CaCO3(0001) [R-3c] with a Ni(111) [Fm-3m] overlayer
functional: r2SCAN+rVV10
closest atomic contact across the interface: 2.05 Å
interface dipole potential step ΔV: 0.686 eV

AlGaN2(010) [Pmc21] [wurtzite (10-10)] with an Y2C(10-14) [R-3m] overlayer
functional: r2SCAN+rVV10
closest atomic contact across the interface: 2.04 Å
interface dipole potential step ΔV: -1.29 eV

In2Se3(10-10) [P61] with an Ag(110) [Fm-3m] overlayer
functional: r2SCAN+rVV10
closest atomic contact across the interface: 2.59 Å
interface dipole potential step ΔV: -0.926 eV

BaWO4(001) [I41/a] with a Ni(100) [Fm-3m] overlayer
functional: r2SCAN+rVV10
closest atomic contact across the interface: 2.04 Å
interface dipole potential step ΔV: 1.49 eV

ThOTe(001) [P4/nmm] with a Ta(100) [Im-3m] overlayer
functional: r2SCAN+rVV10
closest atomic contact across the interface: 2.74 Å
interface dipole potential step ΔV: -0.656 eV

SiO2(110) [I-42d] with a W5Si3(110) [I4/mcm] overlayer, lattice match 2
functional: r2SCAN+rVV10
closest atomic contact across the interface: 1.90 Å

AgGaSe2(101) [I-42d] with a Nb6C5(021) [C2/m] overlayer
functional: r2SCAN+rVV10
closest atomic contact across the interface: 1.97 Å
interface dipole potential step ΔV: -1.11 eV

Pm-3m TmTl(111) on P-3m1 MgBr2(0001)
functional: r2SCAN+rVV10
closest atomic contact across the interface: 3.06 Å
interface dipole potential step ΔV: 0.603 eV

Cu3TaSe4(110) [P-43m] with a Co2MnSi(110) [Fm-3m] overlayer
functional: r2SCAN+rVV10
closest atomic contact across the interface: 2.30 Å
interface dipole potential step ΔV: 0.699 eV

Pm-3m ScPd3(110) on Fm-3m ThO2(110), fit 2
functional: r2SCAN+rVV10
closest atomic contact across the interface: 2.21 Å
interface dipole potential step ΔV: 1.61 eV

CuGaTe2(103) [I-42d] with a Rh(100) [Fm-3m] overlayer
functional: r2SCAN+rVV10
closest atomic contact across the interface: 2.42 Å
interface dipole potential step ΔV: 0.282 eV

ThOTe(001) [P4/nmm] with a Zr3O(0001) [R-3c] overlayer
functional: r2SCAN+rVV10
closest atomic contact across the interface: 2.86 Å
interface dipole potential step ΔV: -0.286 eV